First-principles data

HfWPt$_{4}$ [Pmmm]; DFT-PBEsol; DOS within ~0.2 eV of E$_{F}$ 0.508 states/eV per atom; polycrystalline shear modulus in the Voigt-Reuss-Hill approximation 114.3 GPa; Young's modulus (Voigt–Reuss–Hill average) 300.5 GPa; Poisson's ratio from the Hill-averaged bulk and shear moduli 0.315; polycrystalline longitudinal sound velocity 4.578 km/s; isotropic aggregate V$_{S}$ 2.380 km/s
211 MAX phase Hf$_{2}$AlC; TM; DOS within ~0.2 eV of E$_{F}$ 0.285 states/eV per atom
CdSe [Fm-3m], -1% biaxial strain in the (001) plane; MS-B86bl; DOS within ~0.2 eV of E$_{F}$ 0.247 states/eV per atom; average v$_{F}$ 3.597 10⁵ m/s; energy difference ΔE with respect to the unstrained lattice 2.063 meV atom⁻¹; mean in-plane stress σ$_{∥}$ (positive = tensile) -1.222 GPa
ScNiSi [P-62m], on the lattice of ScNiAl; DFT-PBEsol; DOS within ~0.2 eV of E$_{F}$ 0.392 states/eV per atom
HfIr$_{2}$Cu [P4/mmm]; hybrid DFT (HSE06); DOS within ~0.2 eV of E$_{F}$ 0.579 states/eV per atom; average v$_{F}$ 4.231 10⁵ m/s; polycrystalline shear modulus in the Voigt-Reuss-Hill approximation 111.6 GPa; Young's modulus (Voigt–Reuss–Hill average) 290.1 GPa; C11 353.1 GPa; C12 161.0 GPa
HfAgIn [P6$_{3}$/mmc], lattice fixed to that of HfPdIn; r²SCAN+SOC; DOS within ~0.2 eV of E$_{F}$ 0.612 states/eV per atom
CaGeN [P4/nmm]; SOGGA; DOS within ~0.2 eV of E$_{F}$ 0.175 states/eV per atom; Drude ħω_p (rms average over x, y and z) 5.478 eV; bare in-plane plasma frequency ω$_{p}$,ab 6.577 eV; intraband plasma energy for polarisation parallel to the c axis 1.866 eV; ⟨ρλ⟩ (orientational average) 17.89 10⁻¹⁶ Ω m²; in-plane ρλ product 12.65 10⁻¹⁶ Ω m²
NbRh$_{4}$Al$_{5}$ [P4/mmm]; SCAN; DOS within ~0.2 eV of E$_{F}$ 0.279 states/eV per atom
TiAu$_{2}$Cu [P4/mmm]; DFT (r2SCAN); DOS within ~0.2 eV of E$_{F}$ 0.484 states/eV per atom; average v$_{F}$ 5.359 10⁵ m/s; spin polarisation of the electronic states near the Fermi level 26.40 %; max. atomic spin moment m$_{s}$ 0.732 μ_B
BaPtZn [P6$_{3}$/mmc], +2% strain along [11$\bar{2}$0], no Poisson relaxation; OFR2; DOS within ~0.2 eV of E$_{F}$ 0.424 states/eV per atom
CdSc$_{2}$Ag [P4/mmm]; SG4; DOS within ~0.2 eV of E$_{F}$ 0.983 states/eV per atom; average v$_{F}$ 2.819 10⁵ m/s
Ag$_{2}$CoSiO$_{4}$ [I$\bar{4}$2m]; r²SCAN+rVV10; DOS within ~0.2 eV of E$_{F}$ 0.095 states/eV per atom; spin polarisation of the electronic states near the Fermi level -87.36 %; max. atomic spin moment m$_{s}$ 2.544 μ_B
ordered Hf$_{0.5}$Zr$_{0.5}$SeTe [Cm], (100) plane strained biaxially by -3%; r²SCAN+D3(BJ)-ATM; DOS within ~0.2 eV of E$_{F}$ 0.200 states/eV per atom; energy difference ΔE with respect to the unstrained lattice 17.38 meV atom⁻¹; mean in-plane stress σ$_{∥}$ (positive = tensile) -3.434 GPa
TiCu2 [P4/nmm]; OFR2; DOS within ~0.2 eV of E$_{F}$ 0.509 states/eV per atom
InB3P2Sb2 [P-4m2]; AM05; DOS within ~0.2 eV of E$_{F}$ 0.049 states/eV per atom
TaNbCN [Imm2]; rMS-RPBEl; DOS within ~0.2 eV of E$_{F}$ 0.592 states/eV per atom; average v$_{F}$ 3.131 10⁵ m/s; Drude ħω_p (rms average over x, y and z) 4.227 eV; ⟨ρλ⟩ (orientational average) 9.868 10⁻¹⁶ Ω m²